Simulation summary

Sc6Ru3Pt2 in Immm; DFT-r2SCAN; volume 18 Å³/atom
Li2CaZrAs4 in P4mm, +0.75% biaxial strain in the (110) plane; DFT-PBEsol; volume 19 Å³/atom
Co2AgCuAl6 in P3m1; DFT-r2SCAN; volume 15 Å³/atom
yttrium manganese nickel antimonide Y<sub>2</sub>MnNi<sub>4</sub>Sb<sub>3</sub> in P-4m2; DFT-PBEsol; volume 18 Å³/atom